AlN<sub>3</sub>ScY (P3m1), carbon-on-nitrogen substitution (next to 3 Al and 3 Sc), 1 out of 12 by SevenNet-l3i5 (machine-learned potential) => energy of substitution 3.06 eV
ThIr (Cmcm), Zn substituting for Ir, 1 in 12 by r2SCAN => energy of substitution 1.59 eV
ordered Sn<sub>1.5</sub>Si<sub>1.5</sub>N<sub>4</sub> (P-6), bismuth-on-silicon substitution, 1 out of 6 by SevenNet-l3i5 (machine-learned potential) => energy of substitution 5.27 eV
BC8 C, gallium at a substitutional site, 1 out of 32 by MACE-MPA-0+D3(BJ) (machine-learned potential) => energy of substitution 4.42 eV
Ga<sub>2</sub>NP (P-4m2), carbon-on-nitrogen substitution, 1 out of 8 by PBE (remark: doubtful: it includes the strain energy of another functional's geometry) => energy of substitution 1.91 eV
AsIr<sub>2</sub>S<sub>2</sub>Sb (P2<sub>1</sub>), tin-on-antimony substitution, 1 out of 4 by PET-OMat-S (machine-learned potential) => energy of substitution 0.46 eV
ordered Sn<sub>0.5</sub>Ge<sub>0.5</sub>O<sub>2</sub> (P-42<sub>1</sub>m), bismuth-on-tin substitution, 1 out of 4 by PBEsol => energy of substitution 3.06 eV
PtS<sub>6</sub>Se<sub>2</sub>Sn<sub>3</sub> (P1), iodine-on-selenium substitution (next to 1 Pt and 2 Sn), 1 out of 4 by SevenNet-l3i5+D3(BJ) (machine-learned potential) => energy of substitution -0.28 eV
GaO<sub>6</sub>Sr<sub>2</sub>Ta (I4/m), fluorine-on-oxygen substitution (4-fold site), 1 out of 18 by r2SCAN => energy of substitution 1.42 eV
RuIr3O8 (Cmmm), Nb substituting for Ir (site 1 of 2), 1 in 6 by PBE => energy of substitution -5.42 eV
Y3Pt4 (R-3), Ag substituting for Pt (site 1 of 3), 1 in 16 by r2SCAN => energy of substitution 1.88 eV
CNTaTi (P4/mmm), hafnium-on-titanium substitution, 1 out of 8 by PET-OMAD-S (machine-learned potential) => energy of substitution 0.17 eV
N<sub>8</sub>Si<sub>5</sub>Zr (I-4), bismuth-on-silicon substitution (site 1 of 2), 1 out of 10 by PET-OMat-S (machine-learned potential) => energy of substitution 5.29 eV
Mg<sub>3</sub>NZn (R-3m), cobalt-on-zinc substitution, 1 out of 7 by PET-OMat-S (machine-learned potential) => energy of substitution 1.40 eV
Ga4TeSe2S (P3m1), Ge substituting for Ga (site 2 of 4), 1 in 16 by PBE+D3(BJ) => energy of substitution 1.48 eV
GaAl3N4 (Pmc21), Zn substituting for Al (site 1 of 3), 1 in 12 by SevenNet-0 (machine-learned potential) => energy of substitution 3.79 eV